First-principles data

## a-InGaZnO4 (low density, 5.24 g/cc), O atom (bonded to 1 In, 1 Ga and 1 Zn at 1.85 to 2.01 Å), defect-free, quenched sample 6
LAK on r²SCAN geometries results
remark: such values missed their lab check; a learned potential made the glass
¹⁷O quadrupole coupling constant (C_Q): 4.49 MHz